Computed values

Within LAK, Cd₄Mg₂S₄TeSe [Cm] (remark: doubtful: it includes the strain energy of another functional's geometry) is found to have a formation energy of -1.04 eV per atom. MoPt2-type Pt₂W was studied in OFR2 (remark: doubtful: it includes the strain energy of another functional's geometry), where its formation energy equals -0.35 eV per atom. CuRu₂Hf [P4/mmm] was studied in RPA@r2SCAN, where its formation energy equals -0.20 eV per atom. Within r2SCAN, NaCdInS3 [Cm] is found to have a formation energy of -0.95 eV per atom. TaLuS₄ [P2/m] was studied in BEEF-vdW, where its formation energy equals -1.39 eV per atom. AlWTa₂ [P4/mmm] was studied in RPA@r2SCAN, where its formation energy equals -0.13 eV per atom. Pd₂Zr₂Hf₂AgMg [P4mm] (1:1 superlattice) was studied in MS-PBEl (remark: doubtful: it includes the strain energy of another functional's geometry), where its formation energy equals -0.44 eV per atom. Within PBEsol, Ga₆Ba₂SiGe [Amm2] (1:1 superlattice) is found to have a formation energy of -0.43 eV per atom.